Computed values

PET-OMat-S (machine-learned potential) run on Ni7Co5Fe4 (P2/m, monoclinic), Zn on the Fe site (Zn_Fe) (site 4 of 4), 1 of 8 replaced finished: substitution energy = 0.0 eV
r²SCAN run on scheelite dysprosium vanadate, (001) surface, t_film = 5.6 Å (remark: doubtful: the cell isn't fully relaxed) finished: maximum site-projected spin moment = 4.894 μB
PBEsol run on Al2In4N4SbP (Cm) finished: computed energy band gap = 0.0 eV
MACE-MPA-0 (machine-learned potential) run on PbSeO4 (P21/c), (001) surface, 3.5 Å film finished: surface formation energy = 0.2 J/m2
vdW-DF2 run on Al2TiCl8 (C2/c, monoclinic), neutral Al monovacancy (V_Al), 44-site supercell, all Δμ = 0 relative to the elemental phases (remark: doubtful: it includes the strain energy of another functional's geometry) finished: defect formation enthalpy ΔHf = 1.1 eV
HSE06 run on Ga4ZnSr2Ge3 (P-4m2, tetragonal), neutral Ge-on-Ga antisite defect (Ge_Ga) (site 1 of 3), 40-site supercell, all Δμ = 0 relative to the elemental phases (remark: doubtful: it includes the strain energy of another functional's geometry) finished: defect formation enthalpy ΔHf = 0.6 eV
HISS run on ZnMn2C (R-3m, rhombohedral), (11-20) surface, t_film = 5.6 Å (remark: doubtful) finished: work function φ = 4.1 eV
HSEsol run on Ta3VCo2 (Fmm2) finished: mean atomic volume = 14 Å^3/atom
PBEsol run on MoTa7 (R-3m, rhombohedral), neutral Ta-on-Mo antisite defect (Ta_Mo), supercell of 32 atoms, under molybdenum-rich conditions finished: defect formation enthalpy ΔHf = 0.4 eV
TASK run on SnBa4S5 (I4/m, tetragonal) (remark: doubtful) finished: electron effective mass m* = 0.31 m₀
r²SCAN run on In3GaAl4N6P2 (Cm) finished: mixing energy relative to Ga2Al2N3P and In2Al2N3P in the Cmm2 structure = 16.38 meV per atom
r²SCAN run on NpNi2Si2 (I4/mmm), Al substituting for Si, 1 in 16 (remark: doubtful: it includes the strain energy of another functional's geometry) finished: substitution energy = 0.2 eV
r²SCAN run on Cd3LiKO4 (Cm, monoclinic) finished: E_f = -1.4 eV atom⁻¹
r²SCAN run on Co3PdNi3 (R3), Ag substituting for Pd, 1 in 4 finished: a-axis lattice constant = 6.669 Å, c = 6.197 Å, mean distance between the dopant and its 12 nearest neighbours = 2.580 Å, ΔV/V (per-atom volumes) = 0.583 %
r²SCAN run on PtWNb14 (Cmmm, orthorhombic), neutral Nb monovacancy (V_Nb) (site 2 of 6), 32-atom supercell finished: average outward relaxation of the first-neighbor shell around the defect = -0.049 Å, maximum host-atom displacement Δr_max = 0.065 Å
SOGGA run on C54-titanium disilicide finished: density of states N(E) averaged over approximately EF ± 0.4 eV = 0.355 states/eV per atom